Calculated properties

tetragonal Pd<sub>5</sub>NiSi<sub>3</sub> [I-4m2, #119], -1.5% uniaxial strain along [100]
functional: r²SCAN-L
electronic density of states near the Fermi level (within about 0.2 eV): 0.529 states/eV per atom

NbO [Pm-3m]
functional: rMGGAC
electronic density of states near the Fermi level (within about 0.2 eV): 0.339 states/eV per atom

trigonal In<sub>2</sub>Sb<sub>7</sub> [P-31m, #162]
functional: DFT-r2SCAN
remark: doubtful
electronic density of states near the Fermi level (within about 0.2 eV): 0.326 states/eV per atom

tetragonal Cu<sub>4</sub>Ni<sub>3</sub>Co [I4/mmm, #139], at 15 GPa
functional: DFT-r2SCAN
electronic density of states near the Fermi level (within about 0.2 eV): 0.784 states/eV per atom
spin polarization near the Fermi level: -45.15 %
maximum spin magnetic moment on a single atom: 1.955 Bohr magnetons

trigonal PdCr<sub>2</sub>Te<sub>6</sub> [P-31m, #162], at 8 GPa
functional: DFT-PBEsol
electronic density of states near the Fermi level (within about 0.2 eV): 0.410 states/eV per atom
spin polarization near the Fermi level: 34.25 %
maximum spin magnetic moment on a single atom: 2.481 Bohr magnetons
magnetocrystalline anisotropy K per atom (K > 0 for an easy axis): -0.166 meV/atom
uniaxial magnetocrystalline anisotropy constant K<sub>u</sub> (positive for easy axis): -1.226 MJ/m³
orbital magnetic moment of the most magnetic element: 0.017 Bohr magnetons

L21 SnCuNi<sub>2</sub>, -1% biaxial strain in the (111) plane
functional: DFT (LDA)
electronic density of states near the Fermi level (within about 0.2 eV): 0.498 states/eV per atom
avg. Fermi velocity v<sub>F</sub>: 6.630 10⁵ m/s
E<sub>strain</sub>: 2.775 meV/atom
mean in-plane stress σ<sub>∥</sub> (positive = tensile): -3.564 GPa

monoclinic AuPtO<sub>2</sub> [P2/m, #10]
functional: revTPSS
electronic density of states near the Fermi level (within about 0.2 eV): 0.387 states/eV per atom

IrAg7 [Fm-3m], at 6 GPa
functional: LDA (VWN)
electronic density of states near the Fermi level (within about 0.2 eV): 0.415 states/eV per atom